Q: What does DFT-HSE06 give for a niobium-on-hafnium substitution in monoclinic hafnium dioxide (P21/c) (net magnetization 1 μB (q = 0), 2 μB (q = -1))?
A: The transition level above valence band (0/-1) is 4.53 eV and the transition level below conduction band (0/-1) is 1.19 eV.

Task: estimate the r²SCAN+rVV10 result for free-standing 2H-MoS2 monolayer with Na at the Mo site (remark: such values missed their lab check).
Answer: transition level above valence band (-1/-2) 1.97 eV, transition level below conduction band (-1/-2) -0.20 eV and transition level relative to the vacuum level (-1/-2) -4.19 eV

Q: What does G₀W₀@r²SCAN + r²SCAN relaxation energies give for a lithium-on-carbon substitution in 4H-carborundum (site 2a, first coordination shell 4 × Si, average site–Si distance 1.89 Å) (remark: the host's gap may be too narrow; not converged with the cell's size; not checked against measurements)?
A: The transition level above valence band (+2/+1) is 1.57 eV.

Task: estimate the r²SCAN+rVV10 with HSE06 band edges result for a scandium-on-tungsten substitution in 2H-tungsten(IV) selenide (P63/mmc) (remark: less sure for a partly filled d or f shell; this method missed its lab check).
Answer: transition level above valence band (0/-1) 0.44 eV, transition level below conduction band (0/-1) 1.06 eV, transition level above valence band (-1/-2) 0.85 eV and transition level below conduction band (-1/-2) 0.65 eV

Q: What does DFT-HSE06 give for the oxygen vacancy in monoclinic zirconium oxide (P21/c) (4-fold Zr-coordinated O site, mean distance 2.21 Å, total magnetic moment 1 μB for q = +1 and 0 μB for q = 0, metastable configuration for q = +1)?
A: The transition level above valence band (+1/0) is 3.69 eV and the transition level below conduction band (+1/0) is 1.60 eV.

Q: What does DFT-HSE06 give for Se_int inside the layer in free-standing GaSe monolayer (remark: the defect holds the carrier little better than the perfect sheet does; such values missed their lab check)?
A: The transition level above valence band (+2/+1) is -0.16 eV, the transition level below conduction band (+2/+1) is 3.01 eV, the transition level relative to the vacuum level (+2/+1) is -6.48 eV, the transition level above valence band (+1/0) is -0.12 eV, the transition level below conduction band (+1/0) is 2.96 eV and the transition level relative to the vacuum level (+1/0) is -6.43 eV.

Q: What does DFT-HSE06 give for a vanadium-on-silicon substitution in α-trisilicon tetranitride (P31c) (substitutional on Wyckoff letter c (multiplicity 6), nitrogen coordination number 4, mean neighbour distance 1.74 Å) (remark: less sure for a partly filled d or f shell; the host's gap may be too narrow; this method missed its lab check)?
A: The transition level above valence band (+1/0) is 1.34 eV, the transition level below conduction band (+1/0) is 4.79 eV, the transition level above valence band (0/-1) is 2.73 eV and the transition level below conduction band (0/-1) is 3.40 eV.

Q: What does r²SCAN+rVV10+SOC give for a vacancy of W in free-standing monolayer WS2 (2H) under 2% biaxial compression (remark: such values missed their lab check)?
A: The transition level above valence band (-1/-2) is 1.99 eV, the transition level below conduction band (-1/-2) is -0.23 eV and the transition level relative to the vacuum level (-1/-2) is -3.66 eV.

Q: What does G₀W₀@r²SCAN + r²SCAN+rVV10 relaxation energies give for a germanium-on-tellurium substitution in hexagonal molybdenum(IV) telluride (remark: a lower state may be missing; not converged with the cell's size; not checked against measurements)?
A: The transition level above valence band (0/-1) is 0.85 eV.

Q: What does DD-r²SCAN give for the chlorine-sulfur pair (Cl(i)–S(Si)) in diamond cubic elemental silicon (net magnetization 0 μB (q = +1), 1 μB (q = 0)) (remark: it has rearranged away from the named sites)?
A: The transition level above valence band (+1/0) is 0.87 eV and the transition level below conduction band (+1/0) is 0.28 eV.

Task: estimate the HISS result for a fluorine-on-oxygen substitution in quartz (silicon(IV) oxide) (P3221) (overall spin moment 1 μB when the defect charge is 0, 0 μB when it is -1, metastable arrangement when it is 0) (remark: one charge is never the lowest (negative U); it has rearranged away from the named sites; this method missed its lab check).
Answer: transition level above valence band (0/-1) 5.45 eV and transition level below conduction band (0/-1) 3.52 eV

Q: What does DFT-HSE06 give for Zr on Al's site next to a vacancy of N in wurtzite AlN (P63mc) (in its lowest form at each charge) (remark: not checked against measurements)?
A: The transition level above valence band (0/-1) is 4.21 eV, the pressure coefficient of the transition level's height above the valence band (0/-1) is 7 meV/GPa and the pressure coefficient of the transition level's depth below the conduction band (0/-1) is 36 meV/GPa.